[DFT-r2SCAN] tetragonal Nb5P4 (space group I4/m, No. 87): energy of formation = -0.87 eV per atom
[DFT-r2SCAN] trigonal Ba2LaIn4B4N4 (space group P3m1, No. 156): energy of formation = -0.96 eV per atom
[DFT-r2SCAN] orthorhombic TaReO6 (space group Cmme, No. 67): energy of formation = -2.21 eV per atom
[DFT-r2SCAN] cubic MgHfAs2 (space group Fd-3m, No. 227): energy of formation = -0.94 eV per atom
[DFT-r2SCAN] orthorhombic Y3Au4Zn2 (space group Amm2, No. 38): energy of formation = -0.80 eV per atom
[r2SCANh] monoclinic Ba5In3HfTa3O18 (space group C2/m, No. 12): energy of formation = -3.01 eV per atom
[DFT-r2SCAN] cubic ScWC2 (space group Fd-3m, No. 227): energy of formation = -0.48 eV per atom
[r2SCAN+rVV10] orthorhombic Ga2S3 (space group Imm2, No. 44): energy of formation = -0.78 eV per atom [measured: Ga2S3 (Cc): formation enthalpy -516.3 kJ/mol (298 K)]
[DFT-r2SCAN] orthorhombic LaZrO3 (space group Pnma, No. 62): energy of formation = -3.47 eV per atom
[r2SCAN+U+rVV10] triclinic Cu15O14(O2) (space group P-1, No. 2): energy of formation = -0.75 eV per atom
[DFT-r2SCAN] trigonal BiBeO(PO4) (space group P31, No. 144): energy of formation = -2.27 eV per atom
[DFT-r2SCAN] monoclinic Ba12LaLu22AgO48 (space group Pm, No. 6): energy of formation = -3.41 eV per atom
[DFT-r2SCAN] orthorhombic AuAs2 (space group Pbcn, No. 60): energy of formation = -0.03 eV per atom
[DFT-HSE06] CaCdO2 (space group Pnma): energy of formation = -1.94 eV per atom
[r2SCAN+rVV10] CsK3Ba8O10 (space group P-3m1): energy of formation = -2.36 eV per atom
[DFT-r2SCAN] LuAc2AlO6 (space group R-3): energy of formation = -3.65 eV per atom